First-principles data

Compound; Space group; Case; Functional; Remark; Electron affinity (EA) [eV]
As2 La3 P1; Immm; (100) face, 8.6 Å slab; GGA-PBEsol; -; 3.3
Au1 Br5 La4; C2/m; (010) face, 4.1 Å slab; HSEsol; -; 2.7
Li2O (lithia); P42/mnm; (101) face, 10.0 Å slab; HSE; -; 0.8
As1 Ba1 F1 Mg1; P4/nmm; (100) face, 10.9 Å slab; GGA-PBEsol; -; 2.5
Cd1 Pb3 S4; Imm2; (100) face, 4.1 Å slab; GGA-PBEsol; -; 2.9
Cs2HOCl; -; (010) film, about 9 Å thick (on the ordered crystal's own axes), with Rb for the outermost Cs; HSE; -; 1.1
HfSe2 (hafnium diselenide); -; Te-on-Se substitution in a sheet, 1 of 32 replaced; HISS; -; 4.8
Ge4 S2 Se1 Te1; R3m; (11-20) face, 5.9 Å slab; HSE; -; 4.0
MnSe; P63mc; (10-10) surface, 7.2 Å film; r²SCAN; not the ground state; 4.0
Ga1 In1 Se2; Imm2; atomically thin sheet, layer count 1; r2SCAN+D3(BJ); -; 4.0
Ga5 In1 S2 Te4; Cm; atomically thin sheet, 2L; BEEF-vdW; doubtful; 4.3
ZrS2; R-3m; sheet, 3 layers; HISS; -; 5.3
LaOBr; P4/nmm; (100) surface, 12.3 Å film; GGA-PBEsol; -; 1.8
Cl2 P1 Rh1; -; As-on-P substitution in a sheet, 1 of 9 replaced; r²SCAN; doubtful; 5.2
Ag2 Cd1 P2 S6; -; neutral P on the Ag site in a sheet, supercell size: 33 atoms; LDA; doubtful; 4.4
S4 Se1 Zn5; I-4m2; (100) face, 5.7 Å slab; GGA-PBEsol; -; 3.7
Al1 Ga1 S1 Se1; P3m1; atomically thin sheet, 2L; LDA; doubtful; 3.7
CsO (cesium peroxide); Cmce; (110) face, 10.6 Å slab; MS1; -; 0.6
I7 Nb3 Te1; P3m1; atomically thin sheet, 2L; rVV10; doubtful; 4.3
Zn2SeTe; Cm; (010) surface, 8.3 Å film; r²SCAN; -; 3.3
As1 O3 Sb1; -; atomically thin sheet; MGGAC; -; 1.7
Hg2 Se4 Te1 Zn3; R3m; (010) face, 4.2 Å slab; MS-B86bl; -; 3.6
CsTiTe2; C2/c; (001) surface, 8.8 Å film; HSE; -; 3.7
YTlSSe; P63mc; (11-20) surface, 4.0 Å film; HISS; -; 2.5
As1 S1 Si1; -; neutral As on the S site in a sheet, supercell size: 36 atoms; HSE; doubtful; 4.7
Bi1 Cd1 Cl6 K1; P312; (11-20) face, 13.8 Å slab; AM05; -; 3.5
B3 N2 P1; I-4m2; (100) face, 6.9 Å slab; r2SCAN+D3(BJ)-ATM; -; 4.4
Ga5NP4; Imm2; (100) surface, 7.4 Å film; r²SCAN; -; 3.9
Ba2 Cu2 Hf1 S5; C2/m; (010) face, 3.9 Å slab; HISS; -; 2.4
Pb6S5Te; P2/m; (110) surface, 3.7 Å film; HSE; -; 3.4
Bi2 Mg1 O4; C2/m; (010) face, 6.7 Å slab; HSE; -; 2.6
C1 Hf2 N4; P-3m1; (10-11) face, 8.5 Å slab; HISS+SOC; -; 2.1